{"formula": "SnGeSi2O8", "sg": "C2", "case": "under uniaxial strain of +1.6% in the [100] direction", "xc": "PBE+D3(BJ)", "hole mass (harmonic mean over directions) [m_e]": 2.762}
{"formula": "In3GaP4", "sg": "Pmm2", "case": "(001) plane strained biaxially by -1.5%", "xc": "PBEsol", "hole mass (harmonic mean over directions) [m_e]": 0.143, "energy relative to the unstrained cell [meV/atom]": 3.493, "mean in-plane stress, positive in tension [GPa]": -1.550}
{"formula": "zinc silicon nitride", "sg": "R-3m", "case": "[0001], [11-20] shear strain component = +3.6%", "xc": "LDA", "hole mass (harmonic mean over directions) [m_e]": 0.647, "energy relative to the unstrained cell [meV/atom]": 3.117, "shear stress [GPa]": 3.251}
{"formula": "Sc7InN8", "sg": "C2/m", "case": "+0.5% biaxial strain in the (010) plane", "xc": "PBE", "hole mass (harmonic mean over directions) [m_e]": 0.391, "energy relative to the unstrained cell [meV/atom]": 0.781, "mean in-plane stress, positive in tension [GPa]": 2.153}
{"formula": "MgSn5O6", "sg": "Cm", "xc": "PBE+D3(BJ)", "hole mass (harmonic mean over directions) [m_e]": 0.875}
{"formula": "YTaO4", "sg": "Pmn21", "xc": "PBEsol", "remark": "doubtful", "hole mass (harmonic mean over directions) [m_e]": 4.705}
{"formula": "RbBiSe2", "sg": "R-3m", "xc": "PBEsol", "remark": "doubtful", "hole mass (harmonic mean over directions) [m_e]": 0.812}
{"formula": "3R-copper indium oxide", "case": "(10-10) plane strained biaxially by +1%", "xc": "LDA", "remark": "doubtful", "hole mass (harmonic mean over directions) [m_e]": 1.299}
{"formula": "Zr3TiO8", "sg": "I-42m", "xc": "PBEsol", "hole mass (harmonic mean over directions) [m_e]": 1.624}
{"formula": "InAlP2", "sg": "R3m", "xc": "r2SCAN", "hole mass (harmonic mean over directions) [m_e]": 0.337}
{"formula": "Li2BiNbO6", "sg": "R3", "case": "(0001) plane strained biaxially by -1.5%", "xc": "PBEsol", "remark": "doubtful", "hole mass (harmonic mean over directions) [m_e]": 2.216}
{"formula": "BiGaS2Te", "sg": "Imm2", "xc": "LDA", "hole mass (harmonic mean over directions) [m_e]": 1.343}